At the LAK on r2SCAN geometries level, an O atom (bonded to 1 In, 1 Ga and 1 Zn; 2.83 Å from the defect) at interstitial H (charge +1; as a hydroxyl; nearest metals Ga at 2.3 Å, Ga at 2.4 Å, Zn at 2.6 Å, Zn at 2.6 Å and Ga at 2.9 Å) in amorphous InGaZnO₄ (remark: such values missed their lab check; a learned potential made the glass) shows a quadrupole coupling C_Q of ¹⁷O of 3.67 MHz.